crystal  space group  functional  hole mass (harmonic mean over directions) [m_e]
LuAl₃N₄  P3m1, trigonal  DFT-r2SCAN  1.001